Simulation summary

1. TiTaAlC (P-3m1), (10-10) surface, 8.0 Å film: DFT (PBE) average DOS within approximately ±0.2 eV of the Fermi level 0.596 states/eV per atom
2. AuZnGa, (10-10) thin film, ~12 Å thick, indexed on the ordered crystal's axes: vdW-DF2 average DOS within approximately ±0.2 eV of the Fermi level 0.362 states/eV per atom
3. TaNbCP (P-6m2), (11-20) slab, thickness t = 4.0 Å: DFT (PBEsol) (remark: doubtful: the cells may differ in a second way, such as a distortion that only some of them made, so their differences needn't come from the stated change) average DOS within approximately ±0.2 eV of the Fermi level 0.599 states/eV per atom
4. MgRuN2 (R3m): r²SCAN+rVV10 (remark: doubtful) average DOS within approximately ±0.2 eV of the Fermi level 0.449 states/eV per atom